We ran r2SCAN+rVV10 on the etch step (*GeCl)(*Si)2SiCl + HCl(g) → (*GeCl)(*Si)SiCl2 + *SiH (HCl breaking the Si-Si back bond) on (100) surface of Si0.5Ge0.5 in the 2×1 reconstruction with one Cl at each end of every dimer (initial d(Si–Cl) = 2.05 Å, d(Si–Si) = 2.34 and 2.36 Å, d(Si–Ge) = 2.47 Å at the reacting Si, 2.36 Å bond cleaved, 1.22 nm² supercell) (remark: not checked against measurements; one random arrangement of the alloy) and found that its energy change on adsorption of the intact reactant (negative if bound) is -0.17 eV and its reaction energy from separated reactants to product is -0.08 eV.
We ran PBEsol on HSE06 geometries on the vacancy-Sc pair (VN–ScAl) in AlN (charge +2, spin 1/2, about Cs symmetry, nucleus: N with 4 Al at 1.84 to 1.92 Å, 3.65 Å from the atom with the most spin, mean of 2 alike) and found that its ¹⁴N Fermi contact hyperfine constant is 6.15 MHz, its dipolar hyperfine coupling T of ¹⁴N (A∥ = A_iso + 2T) is 2.01 MHz, its ¹⁴N quadrupole coupling constant e²qQ/h is 0.47 MHz and its atomic spin population (Voronoi partitioning) is 0.040 electrons.
When the aqueous cleavage of the In-N bond of InCl2(H2O)-NHIn(OH)2(H2O) (a cluster model of InN) by HF (3 further explicit waters, etchant at 1 mol/L, a path on which the metal first binds the new group) is calculated with ωB97M-V/SMD//B3LYP-D4 (remark: this method missed its lab check; includes the metal's uptake of water; the metal may hold too few waters; forms with a further bridge, which can be much lower, were left out), the Eel(reactant complex) − Eel(separated reactants) is -127.0 kJ/mol, the electronic energy of TS1 (In–F bond formation) relative to the isolated reactants is -107.6 kJ/mol, the ΔE_elec (separated reactants → INT, bond intact, new metal-bound group other than H2O) is -134.9 kJ/mol, the E_elec(TS2, In–N breaking and H transfer) − E_elec(separated reactants) is -60.5 kJ/mol and the electronic energy of the product complex relative to the isolated reactants is -134.9 kJ/mol.
We ran r²SCAN on BaTiO3 in P4mm (tetragonal perovskite, shear loading on (011) toward [100] with all other stresses fully relaxed) (remark: in r2SCAN the structure is unstable, or nearly so, even before it's strained) and found that its separation of the titanium–oxygen neighbours most extended by the load when sheared to 10.5% strain is 2.251 Å, its separation of the titanium–oxygen neighbours most extended by the load when sheared to 14% strain is 2.358 Å, its separation of the titanium–oxygen neighbours most extended by the load when sheared to 15.8% strain is 2.432 Å, its separation of the titanium–oxygen neighbours most extended by the load when sheared to 17.5% strain is 2.526 Å and its separation of the titanium–oxygen neighbours most extended by the load when sheared to 21% strain is 2.736 Å.
We ran TASK on a Si dangling bond (backed by three N) near the interface of Si3N4 on GaN(1-100) (4.5 Å into the amorphous Si3N4 from interface 1) (remark: one site in one model; the same calculation in HSE06 missed its lab check) and found that its effective electron correlation energy, U_eff, of the defect in charge state 0 is 0.35 eV.
We ran transition-state theory with Eckart tunneling on PW6B95-D3(BJ)//ωB97X-D3(BJ) on the reaction of Nb(NH2)2Cl3 with NH3 to form Nb(NH2)3Cl2 and HCl in the gas phase (remark: the same calculation in ωB97M-V missed its lab check on rates) and found that its log10 k at 100 °C (high-pressure limit, k in cm³ molecule⁻¹ s⁻¹) is -19.5, its log10 k at 200 °C (high-pressure limit, k in cm³ molecule⁻¹ s⁻¹) is -18.3, its log10 k at 300 °C (high-pressure limit, k in cm³ molecule⁻¹ s⁻¹) is -17.5 and its log10 k at 400 °C (high-pressure limit, k in cm³ molecule⁻¹ s⁻¹) is -16.9.
When an O atom (neighbours Ga at 1.94 Å (which has 4 O), Zn at 1.98 Å (4 O), Ga at 1.99 Å (6 O); 2.19 Å from the defect) at an O vacancy (charge 0; the missing O was bonded to 3 Ga; nearest metals Ga at 1.6 Å, Ga at 2.5 Å, Zn at 2.6 Å, Ga at 2.6 Å and Ga at 3.3 Å) in amorphous phase of In-Ga-Zn-O with 1:3:2 cation stoichiometry is calculated with r2SCAN with a full core hole (remark: such values missed their lab check; a learned potential made the glass), the chemical shift of the O K absorption edge onset vs. the same atom with the defect absent is 0.39 eV and the O K-edge NEXAFS centroid shift referenced to the same atom without the defect is 0.00 eV.
We ran r²SCAN on MgF2 in P42/mnm (rutile structure, uniaxial tensile stress along [001]) (remark: past the first instability in r2SCAN) and found that its ε_trans along [100] at ε_axial = +20% is -4.4 %, its ε_trans along [100] at ε_axial = +22.5% is -4.8 %, its ε_trans along [100] at ε_axial = +25% is -5.1 %, its ε_trans along [100] at ε_axial = +27.5% is -5.4 %, its ε_trans along [100] at ε_axial = +30% is -5.7 % and its ε_trans along [100] at ε_axial = +32.5% is -5.9 %.
We ran RPBE//rev-vdW-DF2 on CoH(PF3)4(g) + 2 O2(g) → Co(s) + 4 POF3(g) + (1/2) H2(g) (remark: this method missed its lab check, putting depositions too far uphill) and found that its electronic reaction energy ΔEr is -8.86 eV, its ΔG_rxn (200 °C, each gas at 1 bar) is -9.73 eV, its ΔG_rxn (300 °C, each gas at 1 bar) is -9.90 eV and its ΔG_rxn (400 °C, each gas at 1 bar) is -10.06 eV.
We ran LAK on r2SCAN geometries on an In atom (neighbours O at 2.05, 2.08, 2.12 and 2.33 Å; nearest metal In at 3.26 Å; 2.1 Å from the defect) with the most spin in its sphere at an O vacancy with one H 3.3 Å away (charge 0; as H on metal; the missing O was bonded to 3 In; the metals nearest to the vacant site are In at 1.6 Å, In at 2.1 Å, In at 2.4 Å, In at 3.1 Å and In at 3.8 Å) in a-In2O3 (remark: a learned potential made the glass; this form is never the stable one in HSE06) and found that its s-orbital spin population in the atom's PAW sphere is 0.056 electrons, its p-projected spin density integrated over the atomic PAW sphere is 0.064 electrons and its d component of the site-projected spin magnetisation (PAW sphere) is 0.007 electrons.
We ran PBEsol + harmonic transition-state theory on rescaled r2SCAN geometries and vibrations on N interstitial migration in Ti5Si3 in P63/mcm (direction of maximum diffusivity [001], in N2 at 1 bar, extrapolated from infinite dilution, compound phases not considered) (remark: not checked against measurements; beyond the dilute limit, so only a formal value) and found that its log10 permeability in atoms/(m·s) at 100 °C is 28.3, its log10 permeability in atoms/(m·s) at 400 °C is 23.4 and its log10 permeability in atoms/(m·s) at 800 °C is 21.2.
We ran LAK on r2SCAN geometries on an O atom (bonded to 2 In and 2 Zn; 3.02 Å from the defect) at an O vacancy (charge 0; the missing O was bonded to 2 In and 2 Zn; nearest metals In at 1.7 Å, Zn at 2.1 Å, Zn at 2.4 Å, In at 2.6 Å and Zn at 3.2 Å) in amorphous oxide of In and Zn in the atomic ratio 1:2 (remark: such values missed their lab check; a learned potential made the glass; it may ionize in a larger cell; the sign means little, as η is near 1) and found that its ¹⁷O C_Q is -2.24 MHz.
When an O atom (in C3H9O3Sn; bonded to C and Sn, and to Zn of the surface) of the adsorbed product of the step O-H* + Sn(OMe)4 → O-Sn(OMe)3* + MeOH on hydroxylated w-ZnO(0001) with a bridging OH coverage of 5.6 nm⁻² (adsorbed at an areal density of 0.92/nm²) is calculated with PBEsol ΔSCF on r2SCAN+rVV10 geometries (remark: its lab check passed, but had no case like this; the slab has an unscreened polarization field; the slab's own field lowers the top's lines by roughly 0.2 eV against the substrate's; the product may have lower forms), the O 1s binding energy (referenced to the vacuum level of the adsorbate-free surface, calibrated to one measured line) is 534.95 eV and the O 1s chemical shift referenced to the substrate's own O 1s line is 1.43 eV.
We ran rev-vdW-DF2 on an ordered monolayer of the carboxylic acid C9H18O2 (R-COOH → RCOO* + ½ H2, R = octyl) on Al(111) (clean surface) (molecular coverage 3.63 nm⁻², 1 per periodic cell) (remark: this kind of calculation missed its lab check; such tilts were far too large) and found that its tilt angle of the tails relative to the surface normal is 52 °.
When a Ge atom (bonded to 3 Si at 2.40 to 2.55 Å; 2.0 Å from the defect's centre; 7.3 Å into the Si0.75Ge0.25 from the interface) at a Ge vacancy (charge 0; 6.3 Å into the Si0.75Ge0.25 from the interface) in a stack of SiO2/Si0.75Ge0.25(001) system with the in-plane lattice parameter fixed to that of Si is calculated with HSE06 (remark: one small model of the interface; the alloy is an ordered stand-in), the net charge on Ge from ground-state IAO population analysis is -0.12 e.
When the gas-phase protolysis Pt(CH3)3Cp + N2H4 → Pt(NH2NH)(CH3)2Cp + CH4 is calculated with PBE0-D3(BJ)//ωB97X-D3(BJ) (remark: the same calculation in ωB97M-V missed its lab check on activation energies), the enthalpy of activation at 298 K (singlet pathway, from separated reactants) is 158.9 kJ/mol.